Calculated properties

Compound & System & Theory & Remark & Back-bond strength as mean ICOHP before modification, Si–N bonds that stay intact at surface Si bonding to 1 added Cl [eV] & Bond-averaged ICOHP for intact back bonds from surface Si with 1 added Cl to neighboring N, after modification [eV] \\
\hline
a rearranged form of amorphous Si3N4 with NH2 and NH, after replacing 2.6 NH2 per nm² by Cl & 1.16 nm² cell & r2SCAN+rVV10 & from a provisional projection; one patch of a glass that a learned potential made & -7.84 & -7.89 \\